According to r²SCAN, hexagonal Zn5La(30-31) surface (P6/mmm) has a specific surface energy of 1.17 J m-2.